DFT results

We ran r2SCAN on an H atom (of a hydroxyl; nearest O at 1.055 and 1.41 Å; its O has Ga at 1.84 Å (which has 4 O), In at 2.13 Å (5 O)) at an O vacancy holding two H (charge +2; as one H on metal and a hydroxyl; the missing O was bonded to 3 In; nearest metals In at 2.0 Å, In at 2.1 Å, In at 2.3 Å, Zn at 3.1 Å and In at 3.2 Å) in amorphous InGaZnO4 (remark: such values missed their lab check, which had only other elements; a learned potential made the glass) and found that its electric quadrupole coupling constant C_Q of the ²H nucleus is 0.102 MHz and its EFG asymmetry parameter η is 0.20.